DFT results

Rh in Fm-3m, free-standing 1.21 nm diameter [100] nanowire, 32 atoms per repeat
functional: PBEsol on rescaled r2SCAN geometries
remark: this method missed its lab check on elements' work functions
work function: 4.66 eV

pseudomorphic Ir film on Pd(111), 2 monolayers
functional: r2SCAN+rVV10
remark: the program warned about an electronic state; the slab's magnetism may be an artefact
work function: 5.63 eV
min. distance, first deposited layer to substrate palladium atoms: 2.72 Å
Bader atomic charge averaged over the first layer: 0.06 e
unsigned Hirshfeld spin moment per atom in the outermost layer: 0.06 μB
surface d-band center vs. EF, top layer: -2.36 eV